LaCu3Ga2 (P63/mmc); r2SCAN meta-GGA; lightness (L*) 80; CIELAB a* -3; CIE b* 11; CIELAB chroma C* 11